Simulation summary

Crystal	Case	Theory	Remark	Quadrupole coupling C_Q of ¹¹⁵In [MHz]
melt-quenched amorphous InGaZnO4 (quench rate 270 K/ps)	In atom (bonded to 5 O; 2.86 Å from the defect) at an O vacancy holding two H (charge +2; as one H on metal and a hydroxyl; the missing O was bonded to 2 Ga and 1 Zn; nearest metals Ga at 1.8 Å, Zn at 1.9 Å, Ga at 2.4 Å, In at 2.8 Å and Zn at 3.6 Å)	HSE06 on r²SCAN geometries	such values missed their lab check, which had only other elements; a learned potential made the glass; includes a lasting rearrangement of the glass	234